Calculated properties

hybrid DFT (HSE06) run on N_O in amorphous In-Ga-Zn-O (In:Ga:Zn = 2:3:1), at an O site originally bonded to Ga at 1.88 Å, Ga at 2.02 Å, Zn at 2.12 Å, In at 2.22 Å (remark: a learned potential made the glass; not checked against measurements, and a related check on crystals missed; a single hole may be bound too weakly; one site in one model) finished: E_CBM - E(+/0) = 1.36 eV, E_CBM - E(0/−) = 1.30 eV, E(+/0) - E_VBM = 1.38 eV, E(0/−) - E_VBM = 1.43 eV
r²SCAN+rVV10 run on single Pb atom on free-standing ML h-BN with an B-rich 5-7 tilt grain boundary (B-B bonds, misorientation 21.8°), at the transition state for passing through finished: height above the mid-plane of the sheet = 0.18 Å, Pb Bader charge = 0.30 e, μ_Pb (Hirshfeld) = 0.00 Bohr magnetons, total magnetic moment = 0 Bohr magnetons, minimum Pb–N separation = 2.09 Å, minimum Pb–B separation = 2.10 Å
r²SCAN+rVV10 run on α-AlF3(01-12) at its fivefold site, ligand transfer F* + Sn(acac)2 → acac* + SnF(acac), which hands acac to a top Al atom (originally bonded to 5 F), 1.92 nm² cell (remark: this method missed its lab check on barriers; a higher saddle may lie on the way; a lower path may exist; the saddle covers only a later part of the step; the saddle covers only part of the step; the saddle may be that of another motion) finished: reverse reaction barrier with the products still adsorbed = 0.69 eV
r²SCAN+rVV10 run on one Cr atom on free-standing graphene with a 555-777 divacancy, where it lands finished: Cr Bader charge = 0.98 e, μ_Cr (Hirshfeld) = 4.22 Bohr magnetons, total magnetic moment = 4 Bohr magnetons, minimum Cr–C separation = 2.26 Å
rev-vdW-DF2 run on surface-bound CH3CH2CH2CH2 on silicon-terminated Mo3Si(110) finished: shortest C–Si bond length between adsorbate and surface = 1.93 Å, longest intra-adsorbate C-C bond length = 1.53 Å
rev-vdW-DF2 run on otherwise H-covered Ge(110), band of the bend of SiH bonded to two Cl and Ge (the higher in wavenumber of 2 such; one mode per cell) at the reacting site after the step SiH2Cl2(g) → SiHCl2* + H* (at two bonded surface atoms (bare Ge and bare Ge)), 1.4 nm² cell (remark: not checked against measurements; the product may have lower forms) finished: IR intensity per cell from the dynamic dipole normal to the surface = 0.0 km/mol
PBEsol on rescaled r²SCAN geometries run on dititanium nitride (P4_2/mnm, tetragonal), V_Ti–O complex, O next to 5 Ti and 2 N (remark: not checked against measurements) finished: vacancy trapping energy of interstitial oxygen neglecting zero-point energy (positive when trapping is favorable) = 0.41 eV, O–vacancy binding energy (relative to interstitial O, positive for attraction, with r2SCAN ZPE correction) = 0.42 eV
one-shot HSE06 on r²SCAN+rVV10 orbitals and geometries run on isolated slab of 6 cation layers cleaved from bulk rutile SnO2 (P42/mnm) along the (101) plane, with 1 HCl taken up on each face per 27 Å² cell (remark: this method missed its lab check; sensitive to the arrangement of H; the k-mesh can miss a band edge) finished: ionization energy from the bulk VBM averaged over both surfaces = 9.14 eV
harmonic transition-state theory on r²SCAN+rVV10//rev-vdW-DF2 run on hydrogen transfer from adsorbed SiHF to the Si-terminated (10-11) surface of hexagonal MoSi2 to form adsorbed SiF (remark: the same calculation in rev-vdW-DF2 missed its lab check on barriers; an earlier saddle may be higher; no saddle was found on the path) finished: log10 of the rate constant of the forward reaction in s⁻¹ at 200 °C = 12.7, log10 of the rate constant of the forward reaction in s⁻¹ at 300 °C = 12.8, log10 of the rate constant of the forward reaction in s⁻¹ at 400 °C = 12.9, base-10 logarithm of the per-site reverse rate constant in s⁻¹ at 300 °C and unit coverages = 8.0
ωB97M-V//ωB97X-D3(BJ) run on the gas-phase dissociation TaHF⁻ → TaH + F⁻ (remark: not checked against measurements; includes a large, rough spin-orbit shift; a ground state's spin is unsure) finished: fragmentation energy at 0 K = 4.10 eV
DFT (r2SCAN) run on a-InGaZnO4 model prepared by cooling at 270 K/ps, In atom (bonded to 4 O; 2.84 Å from the defect) at an O vacancy holding two H (charge +2; as one H on metal and a hydroxyl; the missing O was bonded to 2 Ga and 1 Zn; nearest metals Ga at 1.8 Å, Zn at 1.9 Å, Ga at 2.4 Å, In at 2.8 Å and Zn at 3.6 Å) (remark: such values missed their lab check, which had only other elements; a learned potential made the glass; includes a lasting rearrangement of the glass) finished: C_Q (e²qQ/h) of ¹¹⁵In = 199 MHz, η (EFG) = 0.42
PBEsol ΔSCF on r²SCAN+rVV10 geometries run on Ru(0001) (clean surface), C atom (in CH3S; bonded to 3 H and S) of reacted MeSH (split into CH3S (on Ru) and H (on Ru)), coverage 0.99 per nm² (remark: not checked against measurements; other products may be lower) finished: core-level C 1s binding-energy shift (relative to C bonded to 3 H and S in gaseous MeSH, after adding the adsorbate-free surface's work function) = -1.58 eV
B3LYP-D4/C-PCM run on aqueous cleavage of the Ga-O bond of Ga(OH)2(H2O)-OZn(OH)(H2O)2 (a cluster model of an oxide of In, Ga, Zn or Sn, such as IGZO or ITO) by HF2⁻, 3 further explicit waters, etchant at 1 mol/L, a path on which the metal first binds the new group (remark: this method missed its lab check; the metal has fewer neighbors than in many solids, so may react far more easily than its film; the metal may hold too few waters; ωB97M-V's barriers on metals are below measured ones; forms with a further bridge, which can be much lower, were left out) finished: ΔG at 25 °C from the lower to the upper of the two points defining the ωB97M-V barrier = 25.9 kJ/mol
RPBE-D3//r²SCAN+rVV10 run on AlMeCl2 adsorbed on α-quartz SiO2(0001) with 9.7 geminal silanols per nm², coverage 0.70 per nm², intact (remark: the same calculation in r2SCAN+rVV10 missed its lab check; counts from the monomer, though the vapour can be largely dimers) finished: ΔE_ads (negative means binding) = -1.20 eV
r²SCAN+rVV10 run on initially bare Ir(111), after adsorbing 7.9 H per nm², reaction 1/2 H2(g) → H(surface), 0.76 nm² cell (remark: this method missed its lab check) finished: integral reaction energy at this coverage, averaged from zero coverage = -0.57 eV, mean ΔE_rxn from 5.2 nm⁻² up to this coverage = -0.49 eV
ωB97X-D3(BJ) run on gaseous InCl2(OEt)⁻, doublet, anion of: dichloro(ethoxo)indium finished: Hirshfeld atomic charge of In = 0.31 e, Hirshfeld charge q(Cl) per atom = -0.42 e, Hirshfeld fragment charge of the ethoxido ligand = -0.48 e, Hirshfeld spin density on In = 0.72, Hirshfeld spin on each Cl = 0.11, spin population on the ethoxido ligand from Hirshfeld analysis = 0.09